Calculated properties

At the DFT-r2SCAN level, an O atom (bonded to 1 In, 1 Ga and 1 Zn; 3.79 Å from the defect) at an O vacancy (charge 0; the missing O was bonded to 2 In, 1 Ga and 1 Zn; nearest metals Ga at 1.4 Å, Zn at 1.6 Å, In at 2.5 Å, In at 2.9 Å and Ga at 3.1 Å) in amorphous InGaZnO4 with a low mass density of 5.53 g cm⁻³ (remark: not checked against measurements; a learned potential made the glass; with the core hole its sign may differ) shows an initial-state O 1s binding-energy shift (relative to its element's mean in the defect-free film) of -0.22 eV and an initial-state O 1s binding-energy shift (relative to the same atom without the defect) of -0.04 eV.